Simulation summary

GGA-PBEsol run on SrAl2Ge2 (P-3m1), on the lattice of CaAl2Ge2 (remark: doubtful) finished: Drude plasma energy ħω_p along the c axis = 1.714 eV, bulk resistivity × MFP, c direction = 76.08 10⁻¹⁶ Ω m²
r2SCAN meta-GGA run on hexagonal Nb₂VCN₂ (P6̄m2, hexagonal), same cell size and shape as TaNb₂CN₂ (remark: doubtful) finished: Drude plasma energy ħω_p along the c axis = 1.472 eV
GGA-PBEsol run on rhombohedral Sb (R3̄m, rhombohedral), -1% equibiaxial strain in (0001) finished: Drude plasma energy ħω_p along the c axis = 1.953 eV, energy difference ΔE with respect to the unstrained lattice = 1.961 meV atom⁻¹, half-trace of the in-plane stress tensor (compression negative) = -0.990 GPa
GGA-PBEsol run on TaIrNiAl (P4mm) (remark: doubtful) finished: Drude plasma energy ħω_p along the c axis = 4.724 eV